{"formula": "gas-phase reaction [Ge(OtBu)2]2 → 2 Ge(OtBu)2", "xc": "a collision-limit estimate on PBE0-D3(BJ)", "remark": "not checked against measurements; at the collision or kT/h limit", "log10 of an upper bound on the high-pressure rate constant in s⁻¹ (400 °C)": 13.1}
{"formula": "the gas-phase reaction P(iPr)Cl2 → PCl2 + iPr", "xc": "a collision-limit estimate on ωB97M-V//PBE0-D3(BJ)", "remark": "not checked against measurements", "log10 of an upper bound on the high-pressure rate constant in s⁻¹ (200 °C)": -11.0, "log10 of an upper bound on the high-pressure rate constant in s⁻¹ (300 °C)": -5.7, "log10 of an upper bound on the high-pressure rate constant in s⁻¹ (400 °C)": -1.9}
{"formula": "gas-phase reaction CuCp(NH3) → CuCp + NH3", "xc": "a collision-limit estimate on r2SCAN-D4//PBE0-D3(BJ)", "remark": "not checked against measurements", "log10 of an upper bound on the high-pressure rate constant in s⁻¹ (200 °C)": -2.3, "log10 of an upper bound on the high-pressure rate constant in s⁻¹ (300 °C)": 0.8, "log10 of an upper bound on the high-pressure rate constant in s⁻¹ (400 °C)": 3.1}
{"formula": "gas-phase reaction TaCl4(OEt) → TaCl3(OEt) + Cl", "xc": "a collision-limit estimate on CCSD(T)//PBE0-D3(BJ)", "remark": "not checked against measurements", "log10 of an upper bound on the high-pressure rate constant in s⁻¹ (200 °C)": -24.4, "log10 of an upper bound on the high-pressure rate constant in s⁻¹ (300 °C)": -17.2, "log10 of an upper bound on the high-pressure rate constant in s⁻¹ (400 °C)": -12.1}
{"formula": "the gas-phase reaction Sn(NEt2)4 → Sn(NEt2)3 + NEt2", "xc": "a collision-limit estimate on ωB97M(2)//PBE0-D3(BJ)", "remark": "not checked against measurements", "log10 of an upper bound on the high-pressure rate constant in s⁻¹ (200 °C)": -5.7, "log10 of an upper bound on the high-pressure rate constant in s⁻¹ (300 °C)": -1.0, "log10 of an upper bound on the high-pressure rate constant in s⁻¹ (400 °C)": 2.3}
{"formula": "gas-phase reaction Bi(OH) → Bi + OH", "xc": "a collision-limit estimate on PBE0-D3(BJ)", "remark": "not checked against measurements", "log10 of an upper bound on the high-pressure rate constant in s⁻¹ (200 °C)": -13.4, "log10 of an upper bound on the high-pressure rate constant in s⁻¹ (300 °C)": -8.5, "log10 of an upper bound on the high-pressure rate constant in s⁻¹ (400 °C)": -4.9}
{"formula": "gas-phase reaction Pt(iPrCp)2 → Pt(iPrCp) + iPrCp", "xc": "a collision-limit estimate on r2SCAN-D4//PBE0-D3(BJ)", "remark": "not checked against measurements", "log10 of an upper bound on the high-pressure rate constant in s⁻¹ (200 °C)": -12.5, "log10 of an upper bound on the high-pressure rate constant in s⁻¹ (300 °C)": -6.4, "log10 of an upper bound on the high-pressure rate constant in s⁻¹ (400 °C)": -2.2}
{"formula": "gas-phase reaction GeMe3(NC4H8) → GeMe3 + NC4H8", "case": "NC4H8: pyrrolidino", "xc": "a collision-limit estimate on ωB97M(2)//PBE0-D3(BJ)", "remark": "not checked against measurements", "log10 of an upper bound on the high-pressure rate constant in s⁻¹ (200 °C)": -16.0, "log10 of an upper bound on the high-pressure rate constant in s⁻¹ (300 °C)": -9.7, "log10 of an upper bound on the high-pressure rate constant in s⁻¹ (400 °C)": -5.4}
{"formula": "gas-phase reaction Mo(EtCp)2H2 → Mo(EtCp)2H + H", "xc": "a collision-limit estimate on PBE0-D3(BJ)", "remark": "not checked against measurements", "log10 of an upper bound on the high-pressure rate constant in s⁻¹ (200 °C)": -12.6, "log10 of an upper bound on the high-pressure rate constant in s⁻¹ (300 °C)": -7.4, "log10 of an upper bound on the high-pressure rate constant in s⁻¹ (400 °C)": -3.8}
{"formula": "the gas-phase reaction W(CO)5(PF3) → W(CO)5 + PF3", "xc": "a collision-limit estimate on ωB97M-V//PBE0-D3(BJ)", "remark": "not checked against measurements", "log10 of an upper bound on the high-pressure rate constant in s⁻¹ (200 °C)": -2.2, "log10 of an upper bound on the high-pressure rate constant in s⁻¹ (300 °C)": 1.4, "log10 of an upper bound on the high-pressure rate constant in s⁻¹ (400 °C)": 3.8}
{"formula": "the gas-phase reaction WOBr4 → WOBr3 + Br", "xc": "a collision-limit estimate on ωB97M(2)//PBE0-D3(BJ)", "remark": "not checked against measurements", "log10 of an upper bound on the high-pressure rate constant in s⁻¹ (200 °C)": -5.2, "log10 of an upper bound on the high-pressure rate constant in s⁻¹ (300 °C)": -1.2, "log10 of an upper bound on the high-pressure rate constant in s⁻¹ (400 °C)": 1.6}
{"formula": "gas-phase reaction Cr(CO)5 → Cr(CO)4 + CO", "xc": "a collision-limit estimate on r2SCAN-D4//PBE0-D3(BJ)", "remark": "not checked against measurements", "log10 of an upper bound on the high-pressure rate constant in s⁻¹ (200 °C)": -1.6, "log10 of an upper bound on the high-pressure rate constant in s⁻¹ (300 °C)": 1.9, "log10 of an upper bound on the high-pressure rate constant in s⁻¹ (400 °C)": 4.3}